* reaction Ru(chd)(CO)3* → Ru(chd)(CO)2* + CO* on Ru/Si-terminated CsCl-type RuSi(110), chd: 1,3-cyclohexadiene: rev-vdW-DF2 (remark: DFT didn't follow the whole path; the saddle is mainly another motion than the bond's breaking) breaking Ru-C bond distance at the TS 1.93 Å, rigid-slab imaginary frequency at the first-order saddle point, given as a positive number 38 cm-1, q_ads(TS), net Bader charge 0.02 e, zero-point energy contribution to the forward activation barrier 0.05 eV